diamond cubic Si (Fd-3m), vacancy of Si next to interstitial O, charge -1, spin 1/2, about C2v symmetry, nucleus: Si with 4 Si at 2.36 to 2.38 Å, 2.38 Å from the atom with the most spin, mean of 2 alike by PBEsol on HSE06 geometries (remark: rough, as it's sensitive to the k-mesh; the isotropic part lacks core polarization) → Si-29 contact hyperfine constant -16.0 MHz, axial spin-dipolar term b of the ²⁹Si A-tensor (A∥ = a_iso + 2b) -4.04 MHz
4H-silicon carbide, C-C pair (C_i–C_i), 4H polytype, charge +1, spin 1/2, about Cs symmetry, nucleus: Si with 4 C at 1.81 to 1.86 Å, 2.68 Å from the atom with the most spin by PBEsol on HSE06 geometries (remark: the isotropic part lacks core polarization) → Si-29 contact hyperfine constant -38.8 MHz, axial spin-dipolar term b of the ²⁹Si A-tensor (A∥ = a_iso + 2b) -17.6 MHz
alpha-quartz silica, Os-on-Si substitution (Os_Si), charge +1, spin 1/2, about C2 symmetry, nucleus: Si with 4 O at 1.59 to 1.67 Å, 3.18 Å from the atom with the most spin, mean of 2 alike by DD-PBE0 on HSE06 geometries (remark: the isotropic part lacks core polarization) → Si-29 contact hyperfine constant 0.26 MHz, axial spin-dipolar term b of the ²⁹Si A-tensor (A∥ = a_iso + 2b) -0.59 MHz
beta-silicon nitride, N interstitial (N_i), charge +2, spin 1/2, about Cs symmetry, nucleus: Si with 4 N at 1.67 to 1.74 Å, 1.74 Å from the atom with the most spin by PBEsol on HSE06 geometries (remark: the isotropic part lacks core polarization) → Si-29 contact hyperfine constant 2.44 MHz, axial spin-dipolar term b of the ²⁹Si A-tensor (A∥ = a_iso + 2b) -0.90 MHz
sinoite (disilicon dinitride oxide), vacancy on the Si sublattice (V_Si), charge -1, spin 1/2, about C1 symmetry, nucleus: Si with 1 O at 1.63 Å and 3 N at 1.71 to 1.74 Å, 1.71 Å from the atom with the most spin, the higher in isotropic coupling's size of 2 such by r²SCAN on HSE06 geometries (remark: this charge is never the stable one; the isotropic part lacks core polarization) → Si-29 contact hyperfine constant 32.4 MHz, axial spin-dipolar term b of the ²⁹Si A-tensor (A∥ = a_iso + 2b) -0.75 MHz